First-principles data

gas-phase dissociative ionization e⁻ + GaMe3(OMe2) → GaMe2(OMe2)⁺ + CH3 + 2 e⁻ by CCSD(T)//ωB97X-D3(BJ) (remark: not checked against measurements) => thermodynamic energy threshold E_thr at 0 K 8.22 eV